r2SCAN+U gives Ag9FeO10 [C2/m, monoclinic] a magnetization M of 0.0 μB per atom. r²SCAN gives Na6HgO3 [R-3m, rhombohedral] a magnetization M of 0.0 μB per atom. r²SCAN predicts that La2Ni2In [P4/mbm, tetragonal] has a magnetization M of 0.0 μB per atom. GGA-PBE gives LaGeTe [P4/nmm, tetragonal] a magnetization M of 0.0 μB per atom. r²SCAN predicts that Ca3La3Sb4 [Pmc2_1, orthorhombic] (remark: the magnetic order is undecided) has a magnetization M of 0.1 μB per atom. r2SCANh predicts that K3Mg4Se4Br3 [Amm2, orthorhombic] has a magnetization M of 0.0 μB per atom. r²SCAN predicts that AcRu4Sb12 [Im-3, cubic] has a magnetization M of 0.0 μB per atom. r2SCAN+rVV10 predicts that Sc2CBr2 [P-3m1, trigonal] has a magnetization M of 0.0 μB per atom. HSEsol gives K2AgPdCl6 [P4/mnc] a magnetization M of 0.1 μB per atom. r²SCAN gives CaGd2H6 [I4/mmm, tetragonal] a magnetization M of 1.6 μB per atom. r²SCAN gives LiCuMgF6 [P-31c, trigonal] a magnetization M of 0.0 μB per atom. r2SCAN+rVV10 gives MgZn2BeTe4 [Pmn2_1, orthorhombic] a magnetization M of 0.0 μB per atom. r²SCAN predicts that NaLiCoS2 [P21/c] has a magnetization M of 0.0 μB per atom. r²SCAN gives YTaNb3N5 [R-3m] a magnetization M of 0.0 μB per atom. r²SCAN predicts that CaPr2S4 [I-42d, tetragonal] (remark: 4f moments left out) has a magnetization M of 0.0 μB per atom. r²SCAN gives CsRbAt2 [P4/mmm, tetragonal] a magnetization M of 0.0 μB per atom. r2SCAN+rVV10 predicts that RbAu2IBr6 [P1, triclinic] has a magnetization M of 0.0 μB per atom. HSE predicts that RbYO2 [R-3m, rhombohedral] has a magnetization M of 0.0 μB per atom. r²SCAN gives Ag3CuF6 [Fm-3m] a magnetization M of 0.0 μB per atom. r2SCAN+rVV10 gives CoVCl4 [Cmcm, orthorhombic] a magnetization M of 0.0 μB per atom. r2SCAN+U gives Ba2CuUO6 [I4/mmm] (remark: the magnetic order is undecided) a magnetization M of 0.1 μB per atom. r2SCAN+rVV10 predicts that Rb2AgSe2 [I4/mmm, tetragonal] has a magnetization M of 0.0 μB per atom. r²SCAN predicts that LiTi2O2 [R-3m, rhombohedral] has a magnetization M of 0.0 μB per atom. PBE0 predicts that BaSiF6 [Fm-3m] has a magnetization M of 0.0 μB per atom.